Calculated properties

Compound, Symmetry, System, Method, Hole mass (harmonic mean over directions) [m_e]
HfSSe, P21/m, "two-dimensional crystal, 3 layers", PBE+rVV10L, 0.207